Simulation summary

According to HSE06 on r²SCAN geometries, a Ga atom (bonded to 4 O; 3.97 Å from the defect) at an O vacancy (charge +2; the missing O was bonded to 3 In and 1 Ga; nearest metals Ga at 2.1 Å, In at 2.3 Å, In at 2.4 Å, In at 2.5 Å and Zn at 3.1 Å) in InGaZnO$_{4}$ (amorphous) (remark: such values missed their lab check; a learned potential made the glass; includes a lasting rearrangement of the glass) has a ⁷¹Ga quadrupolar coupling constant C_Q of 14.4 MHz.